Formula & Symmetry & Functional & Real part of the dielectric constant at a wavelength of 633 nm & Imaginary permittivity ε″ at 633 nm \\
\hline
CaAgAuSi2 & I-4m2 & DFT (r2SCAN) & -0.25 & 7.4 \\
Ni3Bi4 & C2/m & DFT (r2SCAN) & -9.2 & 20 \\
PtAuZn & Amm2 & DFT (r2SCAN) & -6.4 & 18 \\
CaCuBi2 & P4/nmm & r2SCAN+rVV10 & -3.7 & 3.9 \\
Sc3Zn & Immm & DFT (r2SCAN) & -0.58 & 16 \\
BaRhSiN & P4/nmm & DFT (r2SCAN) & 7.5 & 12 \\
Sc2MoAg & P4/mmm & DFT (r2SCAN) & -3.1 & 18 \\
PtCu5Au6 & Immm & DFT (r2SCAN) & -9.9 & 12 \\